[optB86b-vdW] PdPtNi₂Si₄ (Pm, No. 6) (remark: doubtful: it includes the strain energy of another functional's geometry): energy of mixing from PtNiSi2 and PdNiSi2 in the P21/m structure = 0.492 meV/atom